aluminium nitride (AlN), C$_\text{N}$-V$_\text{N}$ complex, charge +1, spin 1/2, about Cs symmetry, nucleus: Al with 2 N at 1.84 Å and 1 C at 1.85 Å, 3.47 Å from the atom with the most spin | HSE | ²⁷Al quadrupolar coupling constant 28.2 MHz | asymmetry parameter of the electric-field-gradient (EFG) tensor 0.37 | net spin within the atom's Voronoi cell 0.057 electrons | s-orbital spin population in the atom's PAW sphere -0.002 electrons | spin-up minus spin-down p occupation in the atom's PAW sphere 0.004 electrons | integrated d spin density inside the atomic PAW sphere 0.005 electrons